rhombohedral Na₂CrSnI₆ [#146] by MACE-MPA-0 (machine-learned potential) (remark: without LO-TO splitting) => top optical phonon 137 cm-1
cubic Ba₂RuAlO₆ [#225], +3% shear strain between [110] and [001] by rev-vdW-DF2 (remark: not the ground state) => density of states within about 0.2 eV of the Fermi level 0.247 states/eV per atom, spin polarisation near the Fermi level 45.25 %, largest spin moment on one atom 1.709 μB
tetragonal LaPbO₂Br [#107] by hybrid DFT (HSE06) => calculated band gap 3.92 eV
TiMo2Cu [F-43m] by DFT (PBEsol) => lowest optical phonon at the zone centre (negative if imaginary) 167.5 cm⁻¹